Simulation summary

Ta8C3N5 in Pmmm (Pmmm order with 58% unlike pairs) was studied in MACE-MPA-0 (machine-learned potential), where its formation energy per atom equals -0.84 eV per atom.